First-principles data

1. 4H-SiC (P63mc), interstitial Mo, 4H polytype, charge 0, atom: C with 4 Si at 1.87 to 2.02 Å and 1 Mo at 2.31 Å, 2.3 Å from the defect: r²SCAN ground-state partial charge on carbon from Bader analysis -2.55 e, defect-induced change in the Bader charge on carbon 0.18 e
2. single C atom inserted into amorphous W2N, in one cell, at the most stable site, with nearby atoms W 2.04, W 2.05, W 2.17, W 2.21, W 2.22, W 2.42 Å away: r²SCAN (remark: a learned potential made the glass) Bader charge on C -1.50 e, C partial volume (approx.) 4.8 Å3, maximum host-atom displacement (W atom) 0.27 Å